CaCrP2O7 (P-1, No. 2); r2SCAN+U; size of the Cr NMR quadrupolar coupling CQ: 8.58 MHz; highest pure quadrupole resonance frequency of chromium: 4.58 MHz